Mg$_2$HgSeTe$_2$ [Imm2], (100) facet, 9.0 Å thin film / PET-MAD-S 1.6+D3(BJ) (machine-learned potential) / E$_{surf}$ 0.4 J m-2